{"formula": "Cu2RhSe4", "sg": "P2/m", "case": "neutral Se vacancy (next to 2 Cu and 2 Rh), 28-atom cell, from the pure elements", "xc": "PET-OMat-S (machine-learned potential)", "defect formation enthalpy ΔHf [eV]": 1.74}